Computed values

formula	symmetry	theory	remark	E_form [eV/atom]
rhombohedral ordered GaAs₀.₄Sb₀.₆	#160	HSE	doubtful: it includes the strain energy of another functional's geometry	-0.30
tetragonal TaCuPtPd	#119	SevenNet-0 (machine-learned potential)	-	-0.43
rhombohedral NaIBr₂	#166	SevenNet-l3i5 (machine-learned potential)	-	-0.94
Ba3Pb2SnS6	C2	GGA-PBEsol	-	-1.33
orthorhombic ordered In₀.₅Ga₀.₅As₀.₇₅Sb₀.₂₅	#38	GGA-PBEsol	-	-0.18
orthorhombic La₂PdCu₃	#25	PET-OMat-S (machine-learned potential)	-	-0.40
rhombohedral In₅N₂P₂As	#160	vdW-DF3-opt1	-	0.02
orthorhombic ZrTa₂C₂	#71	r2SCAN+D3(BJ)	-	-0.82
TaHfWMo	P4mm	PET-OMat-S (machine-learned potential)	-	-0.03
monoclinic ordered SnS₁.₅Te₀.₅	#6	optB88-vdW	doubtful: it includes the strain energy of another functional's geometry	-0.38
HfNb3C2P2	P3m1	r2SCAN+SOC	doubtful: it includes the strain energy of another functional's geometry	-1.02
tetragonal Fe₂RuIn₃	#123	AM05	doubtful: it includes the strain energy of another functional's geometry	0.27
GaAl3As2BiSb	Cm	HSE	-	-0.32
orthorhombic Pb₅Hg₂S₆Se	#44	GGA-PBEsol	-	-0.26
rhombohedral Y₂ScAlS₆	#146	LDA	-	-1.89
monoclinic YSc₃Ga₂N₆	#10	vdW-DF3-opt2	-	-1.36
cubic ordered Zn₀.₅Cd₀.₅Ga₂O₄	#216	GGA-PBEsol	-	-1.80
CsCoS2	Immm	GGA-PBEsol	-	-0.76
trigonal SrZrAu₂Zn₂	#164	PET-OMAD-S (machine-learned potential)	-	-0.53
Al7InO12	Pm	r²SCAN	-	-2.86
trigonal BeZn₂SeTe₂	#156	PBEsol+D3	-	-0.44
In3GaN4	I-42m	r²SCAN	-	-0.20
AuInS2	Pmn21	r2SCAN+D3(BJ)-ATM	-	-0.42
Ge2SSe3	P-3m1	r²SCAN	doubtful: it includes the strain energy of another functional's geometry	-0.18